{"compound": "H-covered Si(100)-(2×1) at 1 ML (one H per dimer atom)", "system": "reaction Si-H* + Co(iPr-amd)2 → Si-Co(iPr-amd)* + HiPr-amd (ligand exchange on a hydrogen-ended surface; iPr-amd = N,N'-diisopropylacetamidinato), 1.18 nm² cell", "method": "r2SCAN+rVV10", "remark": "not checked against measurements", "desorption energy of the gaseous product [eV]": 1.57}
{"compound": "vacancy-compensated Sc-doped Pca2₁ Hf0.75Zr0.25O2, Sc on 12.5% of cation sites and vacancies on 3.12% of O sites", "system": "stress-free, one quasi-random Hf21Zr7Sc4O62 cell, uniform polarization reversal through the tetragonal structure", "method": "r2SCAN+rVV10", "remark": "not checked against measurements", "switching barrier [meV per formula unit]": 27.6, "energy of the reversed state relative to the start, with the dopants left in place [meV per formula unit]": 6.5, "spontaneous polarization (half the charge switched along c) [μC/cm²]": 42.3}
{"compound": "fcc Cu Σ9 (221)[1-10] symmetrical tilt grain boundary with Y impurity", "system": "one solute atom per 0.77 nm²", "method": "DFT-PBEsol", "remark": "only its sign in r2SCAN was checked against measurements", "Rice-Wang change in the work of separation per solute atom (negative if embrittling) (solute at its most stable site on either fracture surface) [eV]": -0.59}
{"compound": "bcc Mo(110) / Mo-terminated A15 Mo3Al(001) junction", "system": "listed from the bottom up, matched at 14:4 surface cells, strained by up to 2.3%, close-packed rows parallel", "method": "DFT-r2SCAN", "remark": "an idealized interface; the two crystals' first layers interlock; a lower structure may exist", "interlayer spacing (between the lower Mo and the upper Mo3Al) [Å]": 0.45}
{"compound": "monoclinic zirconia", "space_group": "P21/c", "system": "pair made of a Mg-for-Zr substitution and a C-for-O substitution, charge 0, spin 1, on the O site with 3 Zr at a mean 2.09 Å, about C1 symmetry, nucleus: Zr with 6 O at 2.04 to 2.32 Å and 1 C at 2.52 Å, 2.52 Å from the atom with the most spin", "method": "r2SCAN on HSE06 geometries", "net spin on the atom (in its Voronoi cell) [electrons]": 0.094}
{"compound": "amorphous indium-gallium oxide (1:5 In:Ga)", "system": "H on metal at interstitial H (charge -1)", "method": "LAK on r2SCAN geometries", "remark": "such values missed their lab check, which had only other elements; a learned potential made the glass; some sites include a lasting rearrangement of the glass; most sites probably have a lower form", "size of the quadrupole coupling C_Q of ²H (mean over the 9 sites where it's bonded to 1 In and 1 Ga) [MHz]": 0.070}
{"compound": "amorphous indium-zinc oxide (1:3 In:Zn)", "system": "Zn atom (bonded to 4 O; 2.83 Å from the defect) at an O vacancy (charge 0; the missing O was bonded to 2 In and 1 Zn; nearest metals In at 2.0 Å, In at 2.1 Å, Zn at 2.6 Å, Zn at 2.8 Å and Zn at 3.4 Å)", "method": "DFT-r2SCAN", "remark": "such values missed their lab check; a learned potential made the glass; it may ionize in a larger cell", "quadrupole coupling C_Q of ⁶⁷Zn [MHz]": 44.5, "field-gradient asymmetry η": 0.33}
{"compound": "unpassivated Ta(110) surface", "system": "reaction SiH2Cl* → SiH2* + Cl* (further dissociation; following SiH2Cl2 → SiH2Cl* + Cl*; the grafted Si is bonded to three Ta of the surface), 1.23 nm² cell", "method": "RPBE//r2SCAN+rVV10", "remark": "not checked against measurements; its electronic state is in doubt", "reaction energy [eV]": -0.92}
{"compound": "protonolysis reaction TaCl3I2(g) + HI(g) → TaCl2I3(g) + HCl(g)", "method": "ωB97M-V//ωB97X-D3(BJ)", "remark": "this method missed its lab check on activation energies", "activation enthalpy at 298 K (from separated reactants, singlet path) [kJ/mol]": 35.0}
{"compound": "Ru(Me-amd) adsorbed on Ru(10-15) precovered with 13.3 O per nm²", "system": "1.35 nm² cell, Me-amd: N,N'-dimethylacetamidinate", "method": "r2SCAN+rVV10//rev-vdW-DF2", "remark": "the same calculation in rev-vdW-DF2 missed its lab check on clean surfaces; the layer rearranges into a higher form than its reference, and a lower one may exist; the search may have missed a lower arrangement of the layer; it binds differently on the clean surface", "change in adsorption energy from the clean surface (positive if weaker) [eV]": 1.85}
{"compound": "a-In–Ga–Zn–O with cation ratio In:Ga:Zn = 1:2:1", "system": "Zn atom (bonded to 4 O and 1 H; to 4 O without the defect; 1.99 Å from the defect) at an O vacancy holding one H (charge +1; as H on metal; the missing O was bonded to 2 Ga and 1 Zn; nearest metals Ga at 1.7 Å, Zn at 2.2 Å, Ga at 2.9 Å, Ga at 3.0 Å and Zn at 3.3 Å)", "method": "LAK on r2SCAN geometries", "remark": "such values missed their lab check; a learned potential made the glass; includes a lasting rearrangement of the glass", "quadrupole coupling C_Q of ⁶⁷Zn [MHz]": -26.5}
{"compound": "Al3Ru2", "space_group": "I4/mmm", "system": "vacancy-mediated Sb diffusion, starting from Sb on Ru's site and a vacancy of Ru, whose lowest pair has Sb moved to Al's site", "method": "DFT-r2SCAN", "Bader charge of Sb (in the lowest state) [e]": -1.03, "magnetic moment of Sb (in the lowest state) [μB]": 0, "relaxation volume (in the lowest state) [Å³]": 10.4, "shortest Sb-Ru distance (in the lowest state) [Å]": 2.58, "shortest Sb-Al distance (in the lowest state) [Å]": 2.72}
{"compound": "GaN (gallium nitride)", "system": "pair made of a F-for-N substitution and a Be-for-Ga substitution, charge +1, atom: Be with 3 N at 1.70 to 1.71 Å, part of the defect", "method": "r2SCAN ΔSCF", "remark": "such values missed their lab check, which had only other elements", "core-level Be 1s binding-energy shift (relative to Be on Ga's site at charge -1) [eV]": 1.07}
{"compound": "the aqueous cleavage of the Si-O bond of SiF3-OSiH3 (a cluster model of SiO2) by HF", "system": "4 further explicit waters, etchant at 1 mol/L, associative path", "method": "DLPNO-CCSD(T)/CBS//B3LYP-D4 plus ωB97M-V/SMD solvation", "remark": "this method missed its lab check", "Gibbs energy of the reactant complex relative to the separated reactants (25 °C) [kJ/mol]": 27.6, "Gibbs energy of the first intermediate relative to the separated reactants (adduct, 25 °C) [kJ/mol]": 4.7, "Gibbs energy of the second transition state relative to the separated reactants (Si-O forms, 25 °C) [kJ/mol]": 23.6, "Gibbs energy of the second intermediate relative to the separated reactants (adduct, 25 °C) [kJ/mol]": 18.4, "Gibbs energy of the third intermediate relative to the separated reactants (adduct, 25 °C) [kJ/mol]": 3.6, "Gibbs energy of the fourth transition state relative to the separated reactants (Si-O breaks, 25 °C) [kJ/mol]": 26.6}
{"compound": "beta-Si3N4", "space_group": "P63/m", "system": "vacancy on N's site, 6h N site, charge +1", "method": "r2SCAN + T-matrix", "remark": "not checked against measurements; the defect's scattering is probably a little low; a charged defect's resonance can depend on the cell's size; this method makes the pure crystal's conductivity far too high; a lower structure may have been missed; this charge state may not be the stable one", "lowest resonant phonon-scattering frequency (sharp or broad, from the scattering phase shifts) [THz]": 4.4}
{"compound": "otherwise Cl-covered Si(001)-2×1", "system": "reaction F* + H* → HF(g) (recombinative desorption) at the two atoms of one dimer (Ge-F and Ge-H), 2.36 nm² cell", "method": "RPBE//r2SCAN+rVV10", "remark": "not checked against measurements", "reaction energy (to the separated products) [eV]": 1.20, "reaction energy (to the adsorbed products, before desorption) [eV]": 1.13, "desorption energy of the gaseous product [eV]": 0.07}
{"compound": "hydroxyl-terminated hexagonal La2O3(0001) with a surface OH density of 10.0 nm⁻²", "system": "C atom (in C6H16N2Zr; bonded to 2 H, N and C; one of 2 alike) of the adsorbed product of the step O-H* + O-Zr(NEtMe)3* → (O)2Zr(NEtMe)2* + HNEtMe (earlier: Zr(NEtMe)4 binds at O-H and loses NEtMe as HNEtMe), coverage 0.83 per nm²", "method": "HSE06 ΔSCF on r2SCAN+rVV10 geometries", "remark": "its lab check passed, but had no case like this; one of several forms of this termination; the surface is metastable, as it has a lower form; the product may have lower forms; a little less sure, as it converged slowly", "core-level C 1s binding energy (from the vacuum level of the adsorbate-free surface, calibrated to one measured line) [eV]": 289.18}
{"compound": "CH3CH(CH2)CH3/D0_23-ZrAl3(110) (Al-terminated)", "method": "rev-vdW-DF2", "net Bader charge on the adsorbate [e]": -0.75, "work function change on adsorption (one adsorbate per 1.47 nm²) [eV]": -0.06, "highest harmonic wavenumber of the adsorbate [cm-1]": 3003}
{"compound": "the reaction Al(CH3CH(CH2)CH3)2(Cp)* → Al(CH3CH(CH2)CH3)(Cp)* + CH3CH(CH2)CH3* on Al-terminated Ni2Al3(10-11)", "method": "RPBE//rev-vdW-DF2", "energy of the transition state relative to the gas-phase reactant [eV]": 0.30}
{"compound": "Bi adatom on Mo(100)", "method": "RPBE", "remark": "the same calculation in r2SCAN+rVV10 missed its lab check on barriers", "hopping diffusion barrier in the easiest direction [eV]": 0.821}
{"compound": "aqueous conversion of [CoI2(H2O)4] (octahedral, quartet) to [CoI2(H2O)2] (tetrahedral, quartet)", "system": "balanced by liquid water", "method": "LC-ωPBE-D3(BJ)/SMD//B3LYP-D4 with no outer waters", "remark": "not checked against measurements", "standard Gibbs energy change at 25 °C [kJ/mol]": -11.3}
{"compound": "amorphous InGaZnO4 surface with 6.9 OH groups per nm²", "system": "band of the O-Zn stretch of Zn bonded to two O (mixed with the In-O stretch of O bonded to Ga, In and Zn; one mode per cell) at the reacting site after the step O-H* + O-ZnEt* → (O)2Zn* + C2H6 (earlier: ZnEt2 binds at O-H and loses Et as C2H6), 1.2 nm² cell", "method": "r2SCAN+rVV10", "remark": "one small patch, and a learned potential made the glass; the product may have lower forms", "mean length of the stretching bonds [Å]": 1.818, "Cartesian force constant between the bond's two atoms (along the bond) [eV/Å²]": 16.2, "share of the named motion in the band [%]": 53}
{"compound": "shorted BaTiO3-based FeCAP (P4mm phase, (001) orientation) with Pt(001) electrodes", "system": "17 cation planes thick, ending in BaO, fcc Pt strained to fit the film, abrupt single-domain model, with Ca in place of all the outermost cations at its top interface, polarized away from the top interface, reached by spontaneous reversal from the opposite polarity", "method": "PBEsol on r2SCAN+rVV10 geometries", "remark": "the same calculation in HSE06 missed its lab check", "electron barrier (interface that the polarization points away from) [eV]": 0.77, "electron barrier (interface that the polarization points toward) [eV]": 0.96, "hole barrier (interface that the polarization points away from) [eV]": 1.06, "hole barrier (interface that the polarization points toward) [eV]": 0.87}
{"compound": "molybdenite (molybdenum disulfide)", "space_group": "P63/mmc", "system": "pair made of a Nb-for-Mo substitution and a F-for-S substitution, 2H polytype, at the measured lattice, charge 0", "method": "DFT-r2SCAN", "Bader charge of S (one atom 2.4 Å from the defect's centre) [e]": -0.70, "Bader charge of Mo (mean over 2 atoms 2.5 Å from the defect's centre) [e]": 1.28, "Bader charge of S (mean over 2 atoms 2.6 Å from the defect's centre) [e]": -0.71, "Bader charge of S (mean over 2 atoms 3.3 Å from the defect's centre) [e]": -0.69, "Bader charge of Mo (mean over 2 atoms 3.4 Å from the defect's centre) [e]": 1.23, "Bader charge of S (mean over 2 atoms 3.4 Å from the defect's centre) [e]": -0.64}
{"compound": "non-crystalline Ir36Ta24N40", "system": "melt-quenched", "method": "r2SCAN on PBEsol geometries", "remark": "some light atoms bonded to each other; its elements have begun to separate, so it may depend on the cell's size; not fully relaxed; a learned potential made the glass", "density of states at the Fermi level [states/(eV atom)]": 0.41}
{"compound": "bare α-quartz SiO2(0001) reconstructed into surface Si–O–Si bridges", "system": "etch step (*O)SiF3 + HCl(g) → *OH + SiClF3(g) (HCl breaking the last Si-O back bond; once the site has reacted with 3 HF), 1.44 nm² cell", "method": "transition-state theory on HSE06-D3(BJ)//r2SCAN+rVV10", "remark": "r2SCAN+rVV10 missed its lab check on barriers", "log10 of the rate of crossing the barrier in s⁻¹ (from the gas at 1 Torr, per free site, 25 °C)": -17.2, "log10 of the rate of crossing the barrier in s⁻¹ (from the gas at 1 Torr, per free site, 250 °C)": -8.9, "log10 of the rate of crossing the barrier in s⁻¹ (from the gas at 1 Torr, per free site, 600 °C)": -4.4, "log10 of the rate constant of crossing the barrier in s⁻¹ (from the adsorbed state, 25 °C)": -12.0, "log10 of the rate constant of crossing the barrier in s⁻¹ (from the adsorbed state, 250 °C)": -2.3}
{"compound": "a shorted capacitor of polar (Pca21) Hf0.5Zr0.5O2 (001) between Ti-ended TiN(111) electrodes", "system": "8 cation planes thick, ordered alloy, rock-salt TiN strained to fit the film, single domain, polarization counted from cubic fluorite, with Al in place of all the outermost cations and 1/2 O removed for each outermost cation at its top interface, polarized toward the top interface", "method": "LDA on r2SCAN+rVV10 geometries", "remark": "the same calculation in HSE06 missed its lab check; an interface reacted", "electron barrier (interface that the polarization points away from) [eV]": 0.70, "electron barrier (interface that the polarization points toward) [eV]": 0.43, "hole barrier (interface that the polarization points away from) [eV]": 3.27, "hole barrier (interface that the polarization points toward) [eV]": 3.55}
{"compound": "amorphous gallium-zinc oxide (5:1 Ga:Zn)", "system": "Ga atom (bonded to 4 O; 3.51 Å from the defect) at an O vacancy (charge +2; the missing O was bonded to 2 Ga and 2 Zn; nearest metals Ga at 2.2 Å, Ga at 2.4 Å, Zn at 2.5 Å, Zn at 2.8 Å and Ga at 3.4 Å)", "method": "HSE06 on r2SCAN geometries", "remark": "such values missed their lab check; a learned potential made the glass", "quadrupole coupling C_Q of ⁷¹Ga [MHz]": 27.0}
{"compound": "amorphous indium-zinc oxide (5:1 In:Zn)", "system": "Zn atom (bonded to 4 O; 3.44 Å from the defect) at interstitial H (charge -1; as H on metal; nearest metals In at 1.9 Å, In at 2.0 Å, In at 2.9 Å, Zn at 3.1 Å and Zn at 3.4 Å)", "method": "HSE06 on r2SCAN geometries", "remark": "such values missed their lab check; a learned potential made the glass; usually not the lowest form at this charge", "quadrupole coupling C_Q of ⁶⁷Zn [MHz]": -22.0}
{"compound": "tetragonal strontium titanate", "space_group": "I4/mcm", "system": "Ru-for-Ti substitution, net spin 3 μB at charge +1 and 2 μB at charge 0", "method": "DFT-HSE06", "remark": "depends on the cell's size; may include a distortion of the host itself; such values missed their lab check", "emission width at 0 K (hole capture at charge 0) [eV]": 0.55}
{"compound": "Zn substituting for one Ni atom at a depth of 4.3 Å in Al-terminated NiAl(100)", "method": "r2SCAN+rVV10 on rescaled rev-vdW-DF2 geometries", "remark": "the same calculation in rev-vdW-DF2 missed its lab check on pure metals; the clean slab may be magnetic", "substitution energy (Zn taken from solid Zn, Ni returned to ferromagnetic solid Ni) [eV]": 1.57}
{"compound": "gas-phase reaction of MoOF4 with (CH3)2NNH2 giving MoO(CH3N(CH3)NH)F3 and HF", "method": "transition-state theory with Eckart tunneling on PW6B95-D3(BJ)//ωB97X-D3(BJ)", "remark": "the same calculation in ωB97M-V missed its lab check on rates; overstated, as the saddle lies below the reactants", "log10 of the rate constant in cm³ molecule⁻¹ s⁻¹ (100 °C, high-pressure limit)": -12.0, "log10 of the rate constant in cm³ molecule⁻¹ s⁻¹ (200 °C, high-pressure limit)": -12.8, "log10 of the rate constant in cm³ molecule⁻¹ s⁻¹ (300 °C, high-pressure limit)": -13.2, "log10 of the rate constant in cm³ molecule⁻¹ s⁻¹ (400 °C, high-pressure limit)": -13.5}